First-principles data

compound & space group & system & method & remark & result \\
\hline
NiAl & Pm$\bar{3}$m & under a constant hydrostatic pressure of 8 GPa, in tension along [100], other stresses relaxed, stress and strain counted from the hydrostatic state & DFT-r2SCAN & past the first instability in r2SCAN & ε$_{trans}$ along [010] at ε$_{axial}$ = +40% -10.9 %; ε$_{trans}$ along [010] at ε$_{axial}$ = +42.5% -11.2 %; ε$_{trans}$ along [010] at ε$_{axial}$ = +45% -11.3 %; ε$_{trans}$ along [010] at ε$_{axial}$ = +47.5% -11.5 %; ε$_{trans}$ along [010] at ε$_{axial}$ = +50% -11.7 %; ε$_{trans}$ along [010] at ε$_{axial}$ = +52.5% -11.8 % \\
a-Si$_3$N$_4$ surface bearing 4.3 NH$_2$ groups and 4.3 NH groups per nm² & - & tetrakis(dimethylamido)hafnium adsorbed on a full inhibitor layer of HCOOH (bound by HCOOH + NH2* → CHO2* + NH3; 4.3 per nm²), less one molecule per cell,, 1.16 nm² cell & optB88-vdW//r2SCAN+rVV10 & not checked against measurements; one patch of a glass that a learned potential made; the slab has a lower form & energy change on adsorption of the intact molecule (negative if bound) -1.27 eV \\